DFT results

r²SCAN+rVV10 run on WMoSe4 (space group P-6m2), Bi substituting for W, under +2.4% of biaxial strain in the (0001) plane, 1 in 4 (remark: doubtful: it includes the strain energy of another functional's geometry) finished: energy of substitution = 5.0 eV
PBE+D3(BJ) run on HfTaSe4 (space group No. 187), I dopant on a Se site (next to 3 Hf), sublattice concentration 1/16 finished: energy of substitution = -0.2 eV
PET-OMat-S (machine-learned potential) run on Pb5S2Se3 (space group No. 12), Bi dopant on a Pb site (next to 3 S and 3 Se), sublattice concentration 1/15 finished: energy of substitution = 0.7 eV
PBE run on Pt4GeSi (space group No. 65), Sb dopant on a Ge site, sublattice concentration 1/4 finished: energy of substitution = 0.9 eV
rev-vdW-DF2 run on MoSeTe (space group No. 186), Sb dopant on a Te site, sublattice concentration 1/8 finished: energy of substitution = 1.1 eV
LDA run on Li2SiMoTe6 (space group No. 8), Se dopant on a Te site (site 2 of 5), sublattice concentration 1/18 (remark: doubtful: it includes the strain energy of another functional's geometry) finished: energy of substitution = -0.7 eV
SCAN run on SrLiSb (space group No. 62), Te dopant on a Sb site, sublattice concentration 1/8 (remark: doubtful: it includes the strain energy of another functional's geometry) finished: energy of substitution = -0.1 eV
PET-OMat-S (machine-learned potential) run on CaCdF4 (space group P4/mmm), Na substituting for Cd, 1 in 4 finished: energy of substitution = 1.3 eV
MACE-MPA-0 (machine-learned potential) run on MoSi3C4 (space group No. 156), N dopant on a C site (site 4 of 4), sublattice concentration 1/16 finished: energy of substitution = -1.5 eV
r²SCAN run on AlTlS2 (space group P63/mmc), In substituting for Al, 1 in 8 finished: energy of substitution = 1.4 eV
rSCAN run on AlLaCaO4 (space group No. 107), Ge dopant on an Al site, sublattice concentration 1/5 (remark: doubtful: it includes the strain energy of another functional's geometry) finished: energy of substitution = 6.1 eV
optB88-vdW run on In3PSb2 (space group No. 156), Sn dopant on an In site (next to 4 Sb), sublattice concentration 1/12 (remark: doubtful: it includes the strain energy of another functional's geometry) finished: energy of substitution = 0.5 eV
r²SCAN run on Ge2SiC3 (space group Cm), Sb substituting for Ge (3-fold site), 1 in 12 finished: energy of substitution = 2.3 eV
LDA run on Al2GaInO6 (space group No. 8), Pb dopant on an In site, sublattice concentration 1/4 (remark: doubtful: it includes the strain energy of another functional's geometry) finished: energy of substitution = 2.9 eV
MACE-MPA-0 (machine-learned potential) run on NbMo3S7Se (space group P3m1), Sb substituting for S (site 6 of 7), 1 in 21 (remark: doubtful: it includes the strain energy of another functional's geometry) finished: energy of substitution = 1.4 eV
PBEsol run on HfSiC2 (space group No. 156), P dopant on a C site (next to 1 Hf and 3 Si), sublattice concentration 1/18 finished: energy of substitution = -1.0 eV